Computed values

| Crystal | Case | Functional | Remark | O 1s core-level shift from the substrate line (final-state part only) [eV] |
|---|---|---|---|---|
| hydroxyl-terminated wurtzite ZnO(0001) with bridging OH at a surface density of 5.6 nm⁻² | O atom (in C3H9O3Sn; bonded to C and Sn, and to Zn of the surface) of the adsorbed product of the step O-H* + Sn(OMe)4 → O-Sn(OMe)3* + MeOH, at a coverage of 0.92/nm² | r2SCAN ΔSCF on r2SCAN+rVV10 geometries | its lab check passed, but had no case like this; the slab has an unscreened polarization field; the product may have lower forms | 0.92 |